Simulation summary

At the r2SCAN+rVV10 level, a film of rhodium(001) on baddeleyite-type hafnium oxide (111) (remark: this method failed a lab check: a work of adhesion's change between two substrates) shows an interfacial work of separation of 1.66 J m⁻², a work of adhesion (lesser of the work of separation and twice the metal surface energy) of 1.66 J m⁻² and a contact angle of 117 deg. According to r2SCAN+rVV10, the dititanium carbide (100)/tungsten carbide (10-10) interface has an interfacial work of separation of 4.15 J m⁻², a shortest distance across the interface of 1.51 Å and a V_CPD of -1.64 eV.